First-principles data

| Crystal | Symmetry | System | Functional | Result |
|---|---|---|---|---|
| HfTiSi | P31m | Sc at the Ti position (ScTi), 1 of 9 replaced | hybrid DFT (HSE06) | density of states within about 0.4 eV of the Fermi level 0.450 states/eV per atom |
| YScCSe | P63mc | (11-20) facet, 3.6 Å thick film | DFT (PBEsol) | calculated band gap 1.38 eV |